Compound  Symmetry  Method  Result
PtCu14Au  Amm2, no. 38  DFT-r2SCAN  EFG tensor eigenvalue Vzz for Pt -10.4 ×10²¹ V/m²; quadrupole asymmetry parameter for platinum 0.38; EFG tensor eigenvalue Vzz for Au -19.9 ×10²¹ V/m²; quadrupole asymmetry parameter for gold 0.20; Au NQCC (absolute value) 263 MHz; highest nuclear quadrupole resonance frequency of gold 132 MHz
YAuSi  Immm, no. 71  DFT-r2SCAN  EFG tensor eigenvalue Vzz for Au 42.1 ×10²¹ V/m²; quadrupole asymmetry parameter for gold 0.00; Au NQCC (absolute value) 557 MHz; highest nuclear quadrupole resonance frequency of gold 278 MHz